## Fe2Ge3O8 (P4_32_12), (100)-oriented surface, on: cation
r²SCAN+U results
remark: with the H2O split
adsorption energy of H2O on a metal or metalloid ion: -1.42 eV
adsorption energy of H2O on a metal or metalloid ion less that of NH3: -0.02 eV

## Ba5Nb2O9(O2) (C2/c), (001)-oriented surface
DFT (r2SCAN) results
remark: with the H2O split
adsorption energy of H2O on a metal or metalloid ion: -1.18 eV
adsorption energy of CO on a metal or metalloid ion less that of H2O: 0.87 eV

## RbIn3O5 (Pnma), (001) surface
DFT (r2SCAN) results
adsorption energy of H2O on a metal or metalloid ion: -0.91 eV

## orthorhombic CaVO3 (Pnma), (010)-oriented surface, on: cation
r²SCAN+U results
remark: with the H2O split
adsorption energy of H2O on a metal or metalloid ion: -2.16 eV
adsorption energy of H2O on a metal or metalloid ion less that of NH3: -1.61 eV

## BaGd2NiO5 (Immm), (010)-oriented surface
DFT (r2SCAN) results
remark: with the H2O split
adsorption energy of H2O on a metal or metalloid ion: -1.63 eV
adsorption energy of CO on a metal or metalloid ion less that of H2O: 1.32 eV

## pyrochlore Y2Mn2O7, (211)-oriented surface
DFT (r2SCAN) results
remark: with the H2O split
adsorption energy of H2O on a metal or metalloid ion: -3.35 eV

## Ba2V3O9 (P2_1), (001)-oriented surface
r²SCAN+U results
adsorption energy of H2O on a metal or metalloid ion: -0.87 eV
adsorption energy of CO on a metal or metalloid ion: -0.24 eV
adsorption energy of CO on a metal or metalloid ion less that of H2O: 0.63 eV

## Ba2YCoO5 (P21/c), (10-2) surface
DFT (r2SCAN) results
remark: with the H2O split
adsorption energy of H2O on a metal or metalloid ion: -1.58 eV

## SrFeTeO6 (C2), (001)-oriented surface
r²SCAN+U results
adsorption energy of H2O on a metal or metalloid ion: -1.14 eV
adsorption energy of NH3 on a metal or metalloid ion: -0.55 eV
adsorption energy of H2O on a metal or metalloid ion less that of NH3: -0.58 eV

## Ga2V4O9 (C2/c), (10-1)-oriented surface
r²SCAN+U results
remark: with the H2O split
adsorption energy of H2O on a metal or metalloid ion: -1.26 eV
adsorption energy of H2O on a metal or metalloid ion less that of NH3: 0.14 eV

## TiV3O9 (Cc), (010)-oriented surface
r²SCAN+U results
adsorption energy of H2O on a metal or metalloid ion: -1.18 eV
adsorption energy of CO on a metal or metalloid ion: -0.76 eV
adsorption energy of CO on a metal or metalloid ion less that of H2O: 0.42 eV

## Ca5Y3Mn3Ti5O24 (P1), (100)-oriented surface
r²SCAN+U results
remark: with the H2O split
adsorption energy of H2O on a metal or metalloid ion: -1.72 eV
adsorption energy of H2O on a metal or metalloid ion less that of NH3: -0.63 eV

## scheelite-type lutetium vanadate, (001)-oriented surface
DFT (r2SCAN) results
adsorption energy of H2O on a metal or metalloid ion: -1.08 eV
adsorption energy of NH3 on a metal or metalloid ion: -1.14 eV
adsorption energy of H2O on a metal or metalloid ion less that of NH3: 0.05 eV

## Ca2VO3 (P-3m1), (10-12)-oriented surface, on: cation, u: V 3
r²SCAN+U with 3 eV on V results
remark: with the H2O split
adsorption energy of H2O on a metal or metalloid ion: -1.06 eV
adsorption energy of CO on a metal or metalloid ion less that of H2O: 0.29 eV

## ScGa(BO3)2 (R-3), (10-14)-oriented surface
DFT (r2SCAN) results
adsorption energy of H2O on a metal or metalloid ion: -1.35 eV
adsorption energy of NH3 on a metal or metalloid ion: -1.36 eV
adsorption energy of H2O on a metal or metalloid ion less that of NH3: 0.00 eV

## Na3MoO4 (Pmn2_1), (010)-oriented surface
r²SCAN+U results
adsorption energy of H2O on a metal or metalloid ion: -0.82 eV
adsorption energy of NH3 on a metal or metalloid ion: -0.62 eV
adsorption energy of H2O on a metal or metalloid ion less that of NH3: -0.20 eV

## Ba2InNbO6 (Fm-3m), (100) surface
DFT (r2SCAN) results
remark: with the H2O split
adsorption energy of H2O on a metal or metalloid ion: -1.47 eV
adsorption energy of H2O on a metal or metalloid ion less that of NH3: -0.54 eV

## rock-salt MnO (Fm-3m), (100) surface
r²SCAN+U results
adsorption energy of H2O on a metal or metalloid ion: -0.54 eV
adsorption energy of CO on a metal or metalloid ion: -0.26 eV
adsorption energy of CO on a metal or metalloid ion less that of H2O: 0.28 eV

## Sr2CrO5 (C2/m), (001)-oriented surface
r²SCAN+U results
adsorption energy of H2O on a metal or metalloid ion: -0.86 eV
adsorption energy of NH3 on a metal or metalloid ion: -0.76 eV
adsorption energy of H2O on a metal or metalloid ion less that of NH3: -0.10 eV

## SnV3O9 (Cc), (010)-oriented surface
r²SCAN+U results
adsorption energy of H2O on a metal or metalloid ion: -1.14 eV
adsorption energy of NH3 on a metal or metalloid ion: -1.59 eV
adsorption energy of H2O on a metal or metalloid ion less that of NH3: 0.45 eV

## Ca3Ga3NbSi2O14 (P321), (10-10) surface
DFT (r2SCAN) results
remark: with the H2O split
adsorption energy of H2O on a metal or metalloid ion: -1.77 eV
adsorption energy of H2O on a metal or metalloid ion less that of NH3: -0.66 eV

## CaHgO2 (R-3m), (01-12) surface
DFT (r2SCAN) results
adsorption energy of H2O on a metal or metalloid ion: -0.72 eV
adsorption energy of NH3 on a metal or metalloid ion: -0.59 eV
adsorption energy of H2O on a metal or metalloid ion less that of NH3: -0.13 eV

## Gd2Ti2O7 (Fd-3m), (110) surface
DFT (r2SCAN) results
remark: with the H2O split
adsorption energy of H2O on a metal or metalloid ion: -1.26 eV
adsorption energy of H2O on a metal or metalloid ion less that of NH3: -0.23 eV

## SrCoRuO5 (P21/c), (010) surface, on: cation
DFT (r2SCAN) results
adsorption energy of H2O on a metal or metalloid ion: -0.93 eV
adsorption energy of NH3 on a metal or metalloid ion: -0.86 eV
adsorption energy of H2O on a metal or metalloid ion less that of NH3: -0.07 eV

## gadolinium disilicate (Gd2Si2O7) (P2_1/c), (10-1)-oriented surface
DFT (r2SCAN) results
adsorption energy of H2O on a metal or metalloid ion: -1.15 eV
adsorption energy of NH3 on a metal or metalloid ion: -1.22 eV
adsorption energy of H2O on a metal or metalloid ion less that of NH3: 0.06 eV

## Ba3V4O13 (C2/c), (100)-oriented surface
DFT (r2SCAN) results
adsorption energy of H2O on a metal or metalloid ion: -0.84 eV
adsorption energy of NH3 on a metal or metalloid ion: -0.59 eV
adsorption energy of H2O on a metal or metalloid ion less that of NH3: -0.25 eV

## Ca4Mn3O10 (Pbca), (001)-oriented surface
r²SCAN+U results
remark: with the H2O split
adsorption energy of H2O on a metal or metalloid ion: -1.16 eV
adsorption energy of H2O on a metal or metalloid ion less that of NH3: -0.50 eV

## Sr2GdMoO6 (P2_1/c), (010)-oriented surface
r²SCAN+U results
remark: with the H2O split
adsorption energy of H2O on a metal or metalloid ion: -2.39 eV

## BiCrO3 (Pnma), (100) surface
r²SCAN+U results
remark: with the H2O split
adsorption energy of H2O on a metal or metalloid ion: -1.33 eV
adsorption energy of H2O on a metal or metalloid ion less that of NH3: -0.12 eV

## pyrochlore gadolinium stannate, (211)-oriented surface
DFT (r2SCAN) results
remark: with the H2O split
adsorption energy of H2O on a metal or metalloid ion: -3.89 eV

## dilithium oxide (Li2O) (Fm-3m), (111)-oriented surface
DFT (r2SCAN) results
remark: with the H2O split
adsorption energy of H2O on a metal or metalloid ion: -1.11 eV
adsorption energy of H2O on a metal or metalloid ion less that of NH3: -0.85 eV

## SrBi2O6 (P-31m), (0001)-oriented surface
DFT (r2SCAN) results
adsorption energy of H2O on a metal or metalloid ion: -1.07 eV
adsorption energy of NH3 on a metal or metalloid ion: -0.95 eV
adsorption energy of H2O on a metal or metalloid ion less that of NH3: -0.13 eV